Computed values

Crystal & Space group & Method & V/N [Å³/atom] \\
\hline
ordered Mg0.75Zn0.25S & P3m1, No. 156 & LDA & 21 \\
ordered PbS0.8Te0.2 & I4/m, No. 87 & LDA & 26 \\